ωB97M-V//r2SCAN+rVV10 run on OH-terminated amorphous SiO₂ (4.1 OH nm⁻²), tetrakis(dimethylamido)titanium adsorbed on a full inhibitor layer of bis(dimethylamino)dimethylsilane (bound by SiMe2(NMe2)2 + H* → SiC4H12N* + C2H7N; 2.1 per nm²), less one molecule per cell,, 1.45 nm² of surface per supercell (remark: not checked against measurements; one patch of a glass that a learned potential made; the reference layer relaxed to a lower form; the slab has a lower form) finished: molecular E_ads, negative for exothermic adsorption = -0.85 eV
optB88-vdW//r2SCAN+rVV10 run on bare W(110) surface, (cyclopentadienyl)tris(dimethylamido)hafnium adsorbed on a full inhibitor layer of butylamine (bound by BuNH2 → C4H10N* + ½ H2; 6.1 per nm²), less one molecule per cell,, 1.48 nm² of surface per supercell (remark: not checked against measurements) finished: molecular E_ads, negative for exothermic adsorption = -0.95 eV
rev-vdW-DF2//r2SCAN+rVV10 run on bare Ru(0001), RuO4 adsorbed on a full inhibitor layer of trimethylamine (bound by NMe3 → C3H8N* + ½ H2; 3.2 per nm²), 1.57 nm² cell (remark: not checked against measurements) finished: molecular E_ads, negative for exothermic adsorption = -3.69 eV
rev-vdW-DF2//r2SCAN+rVV10 run on bare Cu(111) surface, TaCl5 adsorbed on a full inhibitor layer of butanethiol (bound by BuSH → C4H9S* + ½ H2; 6.1 per nm²), less one molecule per cell,, 1.48 nm² of surface per supercell (remark: not checked against measurements) finished: molecular E_ads, negative for exothermic adsorption = -0.64 eV
r2SCAN+rVV10 run on OH-terminated amorphous Al₂O₃ (7.2 OH nm⁻²), H2 adsorbed on a full inhibitor layer of benzenethiol (bound by PhSH + OH* → C6H5S* + H2O; 2.7 per nm²), 1.11 nm² of surface per supercell (remark: this method missed its lab check on layers' densities and losses; includes a surface proton's move; one patch of a glass that a learned potential made; the reference surface relaxed to a lower form; the slab has a lower form) finished: molecular E_ads, negative for exothermic adsorption = -0.05 eV
r2SCAN+rVV10 run on a-Si₃N₄ slab terminated by NH₂ (4.3 nm⁻²) and NH (4.3 nm⁻²), WCl5 adsorbed, 1.16 nm² of surface per supercell (remark: not checked against measurements; includes a surface proton's move; one patch of a glass that a learned potential made; the slab has a lower form) finished: molecular E_ads, negative for exothermic adsorption = -2.28 eV
rev-vdW-DF2//r2SCAN+rVV10 run on bare Mo(110), hexanethiol adsorbed, 1.12 nm² cell (remark: this method missed its lab check on desorption) finished: molecular E_ads, negative for exothermic adsorption = -2.03 eV
rev-vdW-DF2//r2SCAN+rVV10 run on OH-terminated amorphous HfO₂ (6.7 OH nm⁻²), tetrakis(dimethylamido)hafnium adsorbed on a full inhibitor layer of iodoethane (bound by EtI → C2H5* + I*; 1.7 per nm²), less one molecule per cell,, 1.19 nm² of surface per supercell (remark: not checked against measurements; includes a rearrangement of the surface; one patch of a glass that a learned potential made) finished: molecular E_ads, negative for exothermic adsorption = -1.14 eV
r2SCAN+rVV10 run on (OH + H)/Si(100)-(2×1) (1 OH and 1 H per dimer, all OH on the same side of the row), Mo(CO)6 adsorbed, 1.18 nm² of surface per supercell (remark: not checked against measurements) finished: molecular E_ads, negative for exothermic adsorption = -0.49 eV
r2SCAN+rVV10 run on clean TiN(100) surface, MoOCl4 adsorbed on a full inhibitor layer of acetylacetone (enol) (bound by Hacac → C5H7O2* + ½ H2; 3.4 per nm²), 1.78 nm² of surface per supercell (remark: not checked against measurements; its electronic state is in doubt; the adsorbed precursor is ionized, so this holds only at about one per cell) finished: molecular E_ads, negative for exothermic adsorption = -2.74 eV
r2SCAN+rVV10 run on OH-terminated amorphous TiO₂ (4.1 OH nm⁻²), bis(dimethylamino)dimethylsilane adsorbed, 1.46 nm² of surface per supercell (remark: not checked against measurements; one patch of a glass that a learned potential made) finished: molecular E_ads, negative for exothermic adsorption = -1.38 eV
rev-vdW-DF2//r2SCAN+rVV10 run on hydroxylated m-ZrO₂(1̄11) with 4.5 bridging OH/nm², MoO2Cl2 adsorbed on a full inhibitor layer of bis(dimethylamino)dimethylsilane (bound by SiMe2(NMe2)2 + H* → SiC4H12N* + C2H7N; 2.3 per nm²), 1.33 nm² of surface per supercell (remark: not checked against measurements; the reference layer relaxed to a lower form) finished: molecular E_ads, negative for exothermic adsorption = -0.29 eV